Computed values

Formula  System  Method  Remark  Work function φ [eV]
AsIPdPt  two-dimensional crystal, isotropic in-plane strain of -1%  GGA-PBE  doubtful  4.69